Calculated properties

Formula  Case  Functional  Remark  Quadrupole coupling C_Q of ¹⁷O [MHz]
InGaZnO4 in a low-density amorphous state at 5.53 g/cm³  O atom (bonded to 1 In, 1 Ga and 1 Zn at 1.87 to 2.05 Å), defect-free, quenched sample 1  r²SCAN with semicore states  such values missed their lab check; a learned potential made the glass  -2.30